Computed values

- Zr3Rh2AuAl3 in P-62m, neutral Al vacancy, 27-atom cell: PBEsol+DMFT long-time d-shell moment in the paramagnet (maximum over sites) 0.020 Bohr magnetons, maximum instantaneous local moment of a d shell 1.224 Bohr magnetons
- RbCuCl$_{3}$ (rubidium copper trichloride) in I4/mmm, neutral $\mathrm{V_{Rb}}$, 40 atoms per supercell: r²SCAN (remark: doubtful) largest atomic spin magnetic moment 0.294 Bohr magnetons
- AuCuSn$_{2}$ in P$\bar{1}$, $\mathrm{Sb_{Sn}}$ (site 3 of 3), 1 of 12 replaced: GGA-PBEsol ΔE$_{sub}$ 0.2 eV
- ZrBi in P4/nmm: rMS-RPBEl density of electronic states g(E) within roughly 0.2 eV on either side of the Fermi level 0.577 states/eV per atom, mean Fermi velocity ⟨v$_{F}$⟩ 5.140 10⁵ m/s
- cubic BaSnO3 in Pm-3m, P substituting for Sn, 1 in 8: HSE06 (remark: doubtful) total magnetization of the cell 0.000 Bohr magnetons, largest atomic spin magnetic moment 0.000 Bohr magnetons
- WSSe in Pnma, sheet, 3 layers: rMS-RPBEl electron affinity (EA) 3.6 eV
- AlB2-type TiB2 in P6/mmm: r²SCAN density of electronic states g(E) within roughly 0.4 eV on either side of the Fermi level 0.135 states/eV per atom
- V$_{4}$Fe$_{3}$Co in P4/mmm, neutral vanadium antisite on the Co site, 32-atom simulation cell, with respect to the elemental phases: GGA-PBEsol ΔE$_{f}$ -0.3 eV
- ordered Sc$_{2}$Te$_{2.5}$Se$_{0.5}$ in C2: SevenNet-l3i5+D3(BJ) (machine-learned potential) bulk modulus 53 GPa
- Sr$_{2}$AlGeBi in P2$_{1}$/m: LDA (remark: doubtful: it includes the strain energy of another functional's geometry) formation enthalpy -0.6 eV/atom
- Hf3SiO8 in Immm: GGA-PBEsol directionally averaged hole effective mass (harmonic mean) 1.712 mₑ, G$_{VRH}$ 108.0 GPa, E$_{VRH}$ 280.7 GPa, Poisson's ratio (Hill) 0.299, longitudinal sound speed in the polycrystalline material 6.632 km s⁻¹, isotropic aggregate V$_{S}$ 3.551 km s⁻¹
- MgRhPdZn in F$\bar{4}$3m, $\mathrm{Cd_{Mg}}$, 1 of 8 replaced: LDA ΔE$_{sub}$ 0.9 eV
- Pt$_{16}$Au$_{2}$Ag$_{9}$ in C2/m, far configuration: r²SCAN density of electronic states g(E) within roughly 0.4 eV on either side of the Fermi level 0.859 states/eV per atom, defect–defect interaction energy (negative if attractive) -0.012 eV
- (10$\bar{1}$0)-oriented MgY$_{3}$N surface in R$\bar{3}$c, 3.9-Å-thick slab: r²SCAN+D3(BJ) E$_{vac}$ − E$_{F}$ 2.8 eV
- ordered W$_{0.5}$Mo$_{0.5}$S$_{0.5}$Se$_{1.5}$ in Pmm2: DD-PBE0 theoretical largest energy gap near the Fermi level 1.279 eV, theoretical energy gap between occupied and unoccupied states 1.279 eV
- Ta$_{2}$Nb$_{4}$Si$_{5}$ in C2/c, neutral $\mathrm{Nb_{Ta}}$, 44-atom simulation cell, with respect to the elemental phases: SOGGA (remark: doubtful: it includes the strain energy of another functional's geometry) ΔE$_{f}$ -0.2 eV